Calculated properties

Q: What does r2SCAN+D3(BJ)-ATM give for a neutral Se antisite on the S site in La₄IrSe₂S (space group P2/m) (32-atom supercell, elemental reference states)?
A: The formation energy is 0.49 eV.

Task: estimate the PBEsol result for Se substituting for Br (site 2 of 3) in a sheet of AuAlClBr₃ (1-in-18 replacement).
Answer: net spin magnetic moment per cell 1 μB and highest spin moment of any atom 0.356 μB

Q: What does r2SCAN give for a NbRh₃(111) slab (space group Pm3̄m) (t_film = 11.1 Å)?
A: The vacuum work function is 4.95 eV.

Task: estimate the HSE06 result for a neutral La-on-Na antisite (site 2 of 2) in Na2LaTlI6 (space group R3) (30-atom cell).
Answer: theoretical largest energy gap near the Fermi level 2.911 eV and theoretical E_LUMO − E_HOMO 0.456 eV

Q: What does r2SCAN+SOC give for ZrTa₂Nb₃ (space group P4/mmm)?
A: The D(E) averaged from about 0.4 eV below to about 0.4 eV above EF is 1.390 states/eV per atom.

Task: estimate the r2SCAN result for Rb₃K₃Pd₃SiC₅ (space group P3) (distant dopant pair).
Answer: pair binding energy (negative = bound) -0.532 eV

Task: estimate the LDA result for an AgAlS₂(010) slab (space group Pna2₁) (t_film = 11.8 Å).
Answer: electron affinity 4.29 eV

Task: estimate the AM05 result for Pd substituting for Ag in Au₂AgSn (space group P4/mmm) (1-in-8 replacement) (remark: doubtful: it includes the strain energy of another functional's geometry).
Answer: substitution energy E_sub -0.47 eV

Q: What does HSEsol give for Ti₄AlN₂O (space group Amm2)?
A: The D(E) averaged from about 0.4 eV below to about 0.4 eV above EF is 0.365 states/eV per atom.

Q: What does PBEsol give for a neutral Ga antisite on the Pd site (4-fold site) in Ca₂PtPd₃Ga₄ (space group P4̄m2) (30-atom simulation cell)?
A: The mean radial displacement of the defect's first coordination shell (positive outward) is 0.046 Å and the max. displacement of host atoms is 0.066 Å.

Q: What does r2SCAN give for a Si₂CGe(110) slab (space group Fmm2) (t_film = 8.1 Å)?
A: The ionization energy is 4.70 eV.

Task: estimate the PBEsol result for LaYAgZn (space group F-43m).
Answer: K0 62 GPa

Q: What does LDA give for a Co₃AuSn₂(101̄0) slab (space group P3̄m1) (t_film = 3.7 Å)?
A: The degree of spin polarisation around EF is -60.51 % and the highest spin moment of any atom is 1.718 μB.

Task: estimate the rVV10 result for As substituting for Se (next to 3 Bi) in Ba₂Bi₂Se₅ (space group P3̄m1) (1-in-20 replacement) (remark: doubtful: the moment doesn't fit the electron count, so bands are partly filled on this k-mesh).
Answer: theoretical largest energy gap near the Fermi level 0.279 eV and theoretical E_LUMO − E_HOMO 0.000 eV

Q: What does LDA give for a (110) film of MgAg2Cu (about 11 Å thick, with Au for the outermost Ag)?
A: The theoretical band gap is 0.00 eV.

Q: What does r2SCAN give for Ta substituting for Mg in α-Mg₂C₃ (1-in-16 replacement)?
A: The substitution energy E_sub is 2.56 eV.

Task: estimate the HSE06 result for Ru substituting for Ge in Sr₂GeO₄ (space group P2₁/c) (1-in-4 replacement) (remark: doubtful).
Answer: theoretical largest energy gap near the Fermi level 2.682 eV

Q: What does BEEF-vdW give for a neutral Ni-on-Cu antisite in Ni2CuAl2 (space group R3m) (35-atom cell)?
A: The D(E) averaged from about 0.4 eV below to about 0.4 eV above EF is 0.560 states/eV per atom.

Task: estimate the MACE-MPA-0 (machine-learned potential) result for In substituting for Zn in ZnAl₃ (space group C2/m) (1-in-9 replacement).
Answer: substitution energy E_sub 0.55 eV

Task: estimate the PBEsol result for Y substituting for Hf in ScHfZr₂ (space group P4/mmm) (1-in-8 replacement).
Answer: substitution energy E_sub 0.14 eV

Task: estimate the PBEsol result for Zn substituting for Si in tetragonal SiS₂ (space group I4̄2d) (1-in-8 replacement).
Answer: substitution energy E_sub 2.94 eV

Q: What does r2SCAN give for Ag substituting for Mg in MgCdZnO₃ (space group C2/m) (1-in-6 replacement)?
A: The net spin magnetic moment per cell is 1 μB and the highest spin moment of any atom is 0.429 μB.

Q: What does MS1 give for a MoRu₃Si₂(110) slab (space group P4/mmm) (t_film = 8.1 Å)?
A: The theoretical band gap is 0.00 eV.

Q: What does PBEsol give for BaSrZn2O4 (space group Amm2)?
A: The highest Γ-point phonon frequency of the simulation cell is 636.4 cm-1.